We ran DFT (PBEsol) on monoclinic Lu₂BiPO₈ (C2, monoclinic) and found that its θD from the mean sound velocity is 332.7 K.